{"compound": "2H-tungsten disulfide", "space_group": "P6_3/mmc, hexagonal", "system": "point defect Er_W", "method": "HSE06 hybrid DFT", "remark": "a charge may not be stable; not checked against measurements; 4f levels left out", "Ec − ε(3-/2-) [eV]": 0.03}
{"compound": "H interstitial in amorphous In-W-Zn-O (In:W:Zn = 3:1:2)", "system": "155-atom sample no. 6", "method": "HISS", "remark": "a learned potential made the glass; not checked against measurements", "charge transition level ε(+1/-1) below the CBM using the lowest-energy site of each charge state (-1 state restricted to the hydride) [eV]": 0.12, "+1/-1 transition level depth below the conduction band edge, from the global-minimum site of each charge state [eV]": 0.58}
{"compound": "substitutional fluorine impurity (F_O) in an amorphous oxide of Ga and Zn in the atomic ratio 1:5", "system": "at an O site originally bonded to Zn at 1.82 Å, Zn at 2.05 Å, Zn at 2.12 Å, Zn at 2.18 Å", "method": "HISS", "remark": "a learned potential made the glass; not checked against measurements; one site in one model; one of its charges may have a lower form", "Ec − ε(-/+) [eV]": -0.12}
{"compound": "O at an interstitial site in amorphous In-Zn oxide (In:Zn = 1:3 at. ratio)", "system": "at a site where it rests at charge 0 as a peroxide ion, with O bonded to Zn at 2.01 Å, Zn at 2.09 Å, In at 2.21 Å, and O bonded to Zn at 1.97 Å, In at 2.15 Å", "method": "DD-PBE0", "remark": "a learned potential made the glass; not checked against measurements, and a related check on crystals missed; a single hole may be bound too weakly; one site in one model", "Ec − ε(-/0) [eV]": 0.24, "Ec − ε(2-/-) [eV]": 1.29, "ε(-/0) − Ev [eV]": 2.61, "ε(2-/-) − Ev [eV]": 1.56}
{"compound": "O interstitial in amorphous In-Ga-Zn-O (In:Ga:Zn = 3:2:1)", "system": "at a site where it rests at charge 0 as a peroxide ion, with O bonded to Ga at 1.88 Å, In at 2.26 Å, and O bonded to In at 2.10 Å, In at 2.24 Å", "method": "HSE06 hybrid DFT", "remark": "a learned potential made the glass; not checked against measurements, and a related check on crystals missed; the RPA puts such levels lower in energy; one site in one model", "Ec − ε(2-/0) [eV]": 0.86}
{"compound": "molybdenite (molybdenum disulfide)", "space_group": "P6_3/mmc, hexagonal", "system": "point defect Zn_i", "method": "HSE06 hybrid DFT", "remark": "a lower state may be missing; this method missed its lab check", "Ec − ε(+/2+) [eV]": 0.78, "Ec − ε(0/+) [eV]": 0.46}
{"compound": "O at an interstitial site in amorphous In-Zn oxide (In:Zn = 2:1 at. ratio)", "system": "at a site where it rests at charge 0 as a peroxide ion, with O bonded to In at 2.11 Å, In at 2.23 Å, and O bonded to Zn at 1.97 Å, In at 2.20 Å", "method": "HSE06 (relaxed in HSE06)", "remark": "a learned potential made the glass; not checked against measurements, and a related check on crystals missed; one site in one model; includes a lasting rearrangement of the glass", "Ec − ε(-/0) [eV]": 0.52, "Ec − ε(2-/-) [eV]": 1.04, "ε(2-/0) − Ev [eV]": 1.25, "ε(-/0) − Ev [eV]": 1.52, "ε(2-/-) − Ev [eV]": 0.99}
{"compound": "interstitial H in amorphous In-Mg oxide (In:Mg = 5:1)", "system": "145-atom sample no. 5", "method": "HSE06 (relaxed in HSE06)", "remark": "a learned potential made the glass; not checked against measurements; the RPA puts such levels lower in energy", "charge transition level ε(+1/-1) below the CBM using the lowest-energy site of each charge state (-1 state restricted to the hydride) [eV]": -1.23, "+1/-1 transition level depth below the conduction band edge, from the global-minimum site of each charge state [eV]": -1.02}